HISS+SOC predicts that a (010)-oriented MgSbSe2I surface [C2/m] (d_slab = 4.0 Å) has an ionisation energy of 6.73 eV.
DFT (PBEsol) predicts that a (100)-oriented ThAsS surface [P4/nmm] (d_slab = 7.9 Å) has an ionisation energy of 4.31 eV.